DFT results

tin vanadium oxide SnVO4 (I41md, no. 109); DFT-HSE06; max abs(m) in V atomic spheres 0.83 μ_B
H4NO7V3 (P-1, no. 2); DFT-HSE06; max abs(m) in V atomic spheres 0.72 μ_B
HMn3O6 (Cm, no. 8); DFT-HSE06; max abs(m) in Mn atomic spheres 3.27 μ_B
barium magnesium iron oxide Ba3MgFe2O9 (P-3m1, no. 164); DFT-HSE06; max abs(m) in Fe atomic spheres 2.89 μ_B